{"formula": "tetragonal Ir2RhNb", "sg": "P4/mmm, tetragonal", "xc": "DFT (LDA)", "theoretical band-gap energy [eV]": 0.0}